InGaZnO₄ in the amorphous state, Ga atom (neighbours O at 1.81, 1.83, 1.84 and 1.89 Å; nearest metal Zn at 3.09 Å; 2.44 Å from the defect) at interstitial H (charge +1; as a hydroxyl; nearest metals Zn at 2.2 Å, Ga at 2.4 Å, In at 2.7 Å, Ga at 2.8 Å and In at 2.9 Å)
functional: r2SCAN meta-GGA
remark: not checked against measurements; a learned potential made the glass; without the cell's charged background, about 0.2 eV higher per unit of positive charge; with the core hole its sign may differ
ΔEB(Ga 1s, initial state) with respect to the pristine-film Ga average: 0.14 eV
initial-state Ga 1s core-level binding energy shift relative to the same atom in the defect-free structure: 0.23 eV